Calculated properties

HSE06 predicts that orthorhombic Pd3CaSr2O6 (#69) has a calculated band gap of 2.79 eV.
band alignment in G0W0 (on r²SCAN's bands) gives monoclinic AgC6O2N2H5S(100) (#14) an ionisation energy by G0W0 of 6.69 eV and an electron affinity by G0W0 at the most stable face of 2.14 eV.
r²SCAN gives kyawthuite (BiSbO4) (C2/c) a formation energy of -1.52 eV per atom.
r²SCAN+rVV10 gives tetragonal PdK2CsF5 (#127) a volume of 17.9 Å³ per atom.